Simulation summary

compound, case, theory, total intrinsic atomic orbital (IAO) charge on the outer waters [e]
uncharged aqueous species [MoF₄(H₂O)₂], "octahedral, spin multiplicity 3", ωB97M-V/SMD//B3LYP-D4 with 12 explicit outer waters, 0.26